| Crystal | Space group | Method | Remark | Directional harmonic mean hole mass ⟨1/m_h*⟩⁻¹ [mₑ] |
|---|---|---|---|---|
| cubic Na3SeO4H | P-43m | r2SCAN+D4 | doubtful | 2.073 |